Computed values

Q: What does DFT-r2SCAN give for orthorhombic AlNiW in Cmmm, orthorhombic?
A: The energy of formation is -0.14 eV per atom.

Task: estimate the DFT-r2SCAN result for the (112̄0) face of trigonal BaGe₂YZn₂ in P3̄m1, trigonal (6.4 Å film).
Answer: work function 3.64 eV